Q: What does GGA-PBEsol give for IrMn3Ti2Hf2 (Pmmm) (+1.6% biaxial strain in the (100) plane, other dimensions held)?
A: The near-Fermi-level density of states (DOS, window half-width ≈ 0.2 eV) is 0.800 states/eV per atom, the spin polarisation of the electronic states near the Fermi level is -49.12 %, the largest on-site spin moment is 0.664 μ_B, the strain energy is 10.22 meV/atom and the direction-averaged in-plane stress σip (positive for tension) is 6.738 GPa.

Task: estimate the GGA-PBEsol result for AlAu2 (C2/c).
Answer: near-Fermi-level density of states (DOS, window half-width ≈ 0.2 eV) 0.263 states/eV per atom

Task: estimate the r2SCAN+D3(BJ) result for PbAlTe3 (P-31m).
Answer: near-Fermi-level density of states (DOS, window half-width ≈ 0.2 eV) 0.604 states/eV per atom

Task: estimate the GGA-PBEsol result for Pt3Ti2 (Cmcm) (on the lattice of Ti2Ni3).
Answer: near-Fermi-level density of states (DOS, window half-width ≈ 0.2 eV) 0.782 states/eV per atom